HSE06 on r2SCAN geometries gives an O atom (bonded to 1 In, 1 Ga and 1 Zn; to 1 In, 1 Ga and 2 Zn without the defect; 2.56 Å from the defect) at an O vacancy (charge 0; the missing O was bonded to 1 In, 1 Ga and 1 Zn; nearest metals In at 1.6 Å, Ga at 1.7 Å, Zn at 1.8 Å, In at 3.7 Å and Zn at 4.0 Å) in amorphous InGaZnO4 of low density (4.75 g/cm³) (remark: such values missed their lab check; a learned potential made the glass; the sign means little, as η is near 1) a C_Q (e²qQ/h) of ¹⁷O of -4.89 MHz.